First-principles data

formula & symmetry & system & functional & remark & result \\
\hline
cubic Sc2O3 & Ia-3 & B on Sc's site, on the 24d site with 6 O neighbours at a mean 2.12 Å & HSE06 & - & nearest-neighbour distance d$_{NN}$ of B (neighbour: O), charge -2 1.39 Å; magnitude of the B displacement from its lattice site for defect charge -2 1.54 Å \\
ferroelectric orthorhombic O$_2$Zr & - & B at the Zr position (BZr) & HSE06 & - & nearest-neighbour distance d$_{NN}$ of B (neighbour: O), charge -1 1.37 Å; magnitude of the B displacement from its lattice site for defect charge -1 1.27 Å \\
α-quartz GeO2 & P3121 & B on Ge's site & r2SCAN & - & nearest-neighbour distance d$_{NN}$ of B (neighbour: O), charge +1 1.35 Å; magnitude of the B displacement from its lattice site for defect charge +1 0.45 Å; nearest-neighbour distance d$_{NN}$ of B (neighbour: O), charge 0 1.42 Å; magnitude of the B displacement from its lattice site for defect charge 0 0.10 Å; nearest-neighbour distance d$_{NN}$ of B (neighbour: O), charge -1 1.47 Å; magnitude of the B displacement from its lattice site for defect charge -1 0.06 Å \\
monoclinic HfO$_4$Zr & P2$_1$ & B at the Hf position (BHf), chemically ordered alloy & DD-RSH-CAM & - & nearest-neighbour distance d$_{NN}$ of B (neighbour: O), charge -1 1.36 Å; magnitude of the B displacement from its lattice site for defect charge -1 1.27 Å \\
c-In$_2$O$_3$ & - & B at an interstitial site (B$_{\mathrm{i}}$) & DD-RSH-CAM & - & nearest-neighbour distance d$_{NN}$ of B (neighbour: O), charge +3 1.47 Å \\
ferroelectric orthorhombic HfO$_2$ & - & B at the Hf position (BHf) & HSE06 & - & nearest-neighbour distance d$_{NN}$ of B (neighbour: O), charge -1 1.36 Å; magnitude of the B displacement from its lattice site for defect charge -1 1.24 Å \\
alpha-Ga2O3 & R-3c & B on Ga's site & r2SCAN & this charge state isn't settled & nearest-neighbour distance d$_{NN}$ of B (neighbour: O), charge 0 1.41 Å; magnitude of the B displacement from its lattice site for defect charge 0 0.80 Å \\
rhombohedral GaInO$_4$Zn & R3m & B at the In position (BIn) & DD-RSH-CAM & - & nearest-neighbour distance d$_{NN}$ of B (neighbour: O), charge +2 1.48 Å; magnitude of the B displacement from its lattice site for defect charge +2 0.76 Å; nearest-neighbour distance d$_{NN}$ of B (neighbour: O), charge 0 1.41 Å; magnitude of the B displacement from its lattice site for defect charge 0 1.04 Å \\
WO3 & P21/c & B on W's site & HSE06 & this charge state isn't settled & nearest-neighbour distance d$_{NN}$ of B (neighbour: O), charge +3 1.36 Å; magnitude of the B displacement from its lattice site for defect charge +3 1.49 Å; nearest-neighbour distance d$_{NN}$ of B (neighbour: O), charge +2 1.36 Å; magnitude of the B displacement from its lattice site for defect charge +2 1.43 Å; nearest-neighbour distance d$_{NN}$ of B (neighbour: O), charge 0 1.39 Å; magnitude of the B displacement from its lattice site for defect charge 0 1.01 Å \\
ferroelectric LiNbO$_3$ & - & B at the O position (BO) & HSE06 & - & nearest-neighbour distance d$_{NN}$ of B (neighbour: O), charge +5 1.48 Å; magnitude of the B displacement from its lattice site for defect charge +5 2.24 Å; nearest-neighbour distance d$_{NN}$ of B (neighbour: O), charge +3 1.36 Å; magnitude of the B displacement from its lattice site for defect charge +3 1.71 Å; nearest-neighbour distance d$_{NN}$ of B (neighbour: O), charge +2 1.36 Å; magnitude of the B displacement from its lattice site for defect charge +2 1.70 Å \\
rutile SnO2 & P42/mnm & B on Sn's site & DD-RSH-CAM & - & nearest-neighbour distance d$_{NN}$ of B (neighbour: O), charge +3 1.41 Å; magnitude of the B displacement from its lattice site for defect charge +3 0.96 Å; nearest-neighbour distance d$_{NN}$ of B (neighbour: O), charge +2 1.44 Å; magnitude of the B displacement from its lattice site for defect charge +2 0.89 Å; nearest-neighbour distance d$_{NN}$ of B (neighbour: O), charge 0 1.40 Å; magnitude of the B displacement from its lattice site for defect charge 0 1.19 Å \\